[HSE06] Si2Se3S in Cm, (20-1) surface, ending in Se over S, from the bulk band edges: electron affinity χ = 3.4 eV
[r²SCAN] Cu2CdSiSe3S in No. 8, self-trapped hole (remark: no self-trapped carrier was found): energy gain of the trapped state over the delocalized state = 0.00 eV
[r²SCAN] Ti8CN7 in No. 225, neutral C monovacancy, C-rich conditions: unrelaxed defect formation energy = 1.80 eV, total moment difference (final − initial) = 0.0 Bohr magnetons
[r²SCAN] trigonal Cr5S6, neutral Cr monovacancy, under Cr-rich growth conditions, 2a site at x = 0, y = 0, z = 0.25: unrelaxed defect formation energy = 0.54 eV, total moment difference (final − initial) = -4.3 Bohr magnetons
[HSE06] Ni2W(CN)8 in I4/mcm, (211) surface, ending in C over N, C and C, from the bulk band edges: ionization potential = 6.2 eV
[HSE06] wurtzite BeO, Be monovacancy neighboring a H interstitial defect: pairing energy for p-type limit, EF = Ev (> 0 is attractive) = 0.90 eV, pairing energy for EF = Ev + Eg/2 (> 0 is attractive) = 3.81 eV, pairing energy for n-type limit, EF = Ec (> 0 is attractive) = -0.92 eV, pairing energy for neutral pair from neutral constituents (> 0 is attractive) = 7.46 eV
[r2SCAN+rVV10 with HSE06 band edges] Ga2TeSe2 in No. 109, Se monovacancy, in the growth limit that most favours this defect: ΔHf (EF = E_VBM + Eg/2) = 1.62 eV
[r²SCAN] BaTeO4(001) surface in No. 14, terminated by O over Ba, from the bulk band edges: electron affinity χ = 2.5 eV